DFT results

Crystal & Symmetry & Case & Functional & Remark & Result & expt. \\
\hline
Al$_{2}$CoRu$_{2}$Ti & #156 & - & DFT-r2SCAN & the magnetic order is undecided & maximum local moment m$_{max}$ 0.44 Bohr magnetons; net magnetization 0.00 T; modulus of the electron spin polarization P(E$_{F}$) 0.00 %; energy of the lowest non-ferromagnetic order relative to the ferromagnetic state -3 meV per magnetic atom & - \\
Ca2HfO4 & Pbam & - & HSEsol & - & calculated VBM–CBM gap 5.42 eV & - \\
C$_{9}$La & #191 & - & r²SCAN+rVV10 & - & bulk modulus B$_{0}$ 147 GPa & - \\
Ca$_{8}$NiO$_{72}$Sr$_{16}$Ti$_{23}$ & #123 & - & DFT-HSE06 & - & calculated band gap including spin-orbit coupling 2.30 eV & - \\
Cs6Cu12ScTi2Mo2ReTe8Se12S4 & Pm, monoclinic & - & DFT-r2SCAN & - & magnetic moment per atom 0.00 μB per atom & - \\
Lu2BiO2 & P-3m1 & - & r²SCAN+rVV10 & - & E$_{f}$ -2.83 eV atom⁻¹ & - \\
Ba$_{2}$Cu$_{2}$Te & #166 & - & DFT-r2SCAN & - & cell volume per atom 32.0 Å^3/atom & - \\
CaCdFeGaO$_{5}$ & #19 & - & DFT-r2SCAN & - & cell volume per atom 12.2 Å^3/atom & - \\
Cs2O & P-3m1 & - & optB86b-vdW & - & ρ$_{calc}$ 4.75 g/cm3; formation energy with respect to competing phases -149 meV atom⁻¹ & Cs2O (hexagonal, R-3m): density = 4.65 g/cm³ (298 K) \\
PdTe & R-3m & - & rev-vdW-DF2 & - & magnetic moment per atom 0.00 μB per atom & - \\
Cs$_{2}$GeMgTe$_{4}$ & #121 & - & HSE06+D3 & - & cell volume per atom 35.3 Å^3/atom & - \\
(1 1 0)-oriented Al$_{3}$Sc$_{2}$W surface & #212 & - & DFT-r2SCAN & - & surface energy σ 1.60 J m-2 & - \\
SiB5CP5 & P3m1 & (11-21) surface & r²SCAN+rVV10 & may be polar & surface energy σ 2.54 J m-2 & - \\
divanadium pentoxide & #62 & - & r²SCAN+D4 & - & magnetic moment per atom 0.00 μB per atom & - \\
VAlB3 & P-3m1 & - & DFT-r2SCAN & - & modulus of elasticity in shear 105 GPa; Young's modulus E 260 GPa & - \\
ilmenite-type MnNiO$_{3}$ & - & - & r²SCAN+U & - & magnetic moment per atom 0.20 μB per atom & saturation moment per atom = 0.14 μB (ilmenite, approximate, per formula unit) \\
half-Heusler PdSbSc & #216 & - & DFT-r2SCAN & - & magnetic moment per atom 0.00 μB per atom & - \\
H$_{4}$K$_{4}$O$_{3}$ & #160 & - & DFT-r2SCAN & - & ρ$_{calc}$ 1.95 g/cm3; formation energy with respect to competing phases 33 meV atom⁻¹; energy of cohesion 3.13 eV atom⁻¹ & - \\
Cu$_{3}$Po$_{3}$SeTa & #160 & - & DFT-HSE06 & - & calculated minimum direct band gap 2.10 eV; calculated band gap including spin-orbit coupling 1.07 eV & - \\
(01$\bar{1}$2)-oriented ordered In$_{0.5}$Al$_{0.5}$F$_{3}$ surface & #148 & - & r²SCAN+rVV10 & about 0.5 eV less on a face of like energy & depth of the conduction band minimum below the vacuum level in semilocal DFT 5.05 eV; semilocal ionisation potential IP = E$_{vac}$ − E$_{V}$ 11.29 eV & - \\
AgF$_{28}$Pt$_{5}$ & #2 & - & DFT-r2SCAN & the magnetic order is undecided & magnetic moment per atom 0.21 μB per atom & - \\
V7SiO20 & P-1 & - & r²SCAN+U & - & ρ$_{calc}$ 2.87 g/cm3; formation energy with respect to competing phases 92 meV atom⁻¹ & - \\
Au$_{2}$Rh$_{3}$Zr & #160 & - & DFT-r2SCAN & - & ρ$_{calc}$ 13.33 g/cm3; formation energy with respect to competing phases 193 meV atom⁻¹; energy of cohesion 5.11 eV atom⁻¹; total density of states (TDOS) at E$_{F}$ 0.84 per eV per atom & - \\
FeMoN$_{2}$ & #194 & - & DFT-r2SCAN & - & E$_{f}$ -0.40 eV atom⁻¹ & - \\
Pt3PbGe2 & Cmcm & - & DFT-r2SCAN & - & ρ$_{calc}$ 13.76 g/cm3; formation energy with respect to competing phases 11 meV atom⁻¹; energy of cohesion 4.99 eV atom⁻¹; total density of states (TDOS) at E$_{F}$ 0.36 per eV per atom & - \\
C$_{5}$TaW$_{2}$Zr$_{2}$ & #156 & - & DFT-r2SCAN & - & cell volume per atom 11.4 Å^3/atom & - \\
KP$_{3}$Zn$_{4}$ & #166 & - & DFT-HSE06 & - & calculated VBM–CBM gap 1.20 eV & - \\
alpha-nickel(II) molybdate & - & - & r²SCAN+rVV10 & - & ρ$_{calc}$ 5.03 g/cm3; formation energy with respect to competing phases 20 meV atom⁻¹; energy of cohesion 5.58 eV atom⁻¹ & - \\
Bi$_{3}$Sr & #221 & - & DFT-r2SCAN & - & magnetic moment per atom 0.00 μB per atom & - \\
Fe2Co2GaTe & P-6 & - & DFT-r2SCAN & - & formation energy with respect to competing phases 325 meV atom⁻¹; total density of states (TDOS) at E$_{F}$ 0.30 per eV per atom & - \\
Mg$_{3}$Nb$_{2}$NiO$_{9}$ & #150 & - & DFT-r2SCAN & - & cell volume per atom 10.7 Å^3/atom & - \\
(1 0 $\bar{1}$)-oriented Ca$_{3}$Pb$_{2}$SnTe$_{6}$ surface & #12 & - & r²SCAN+rVV10 & - & surface energy σ 0.38 J m-2 & - \\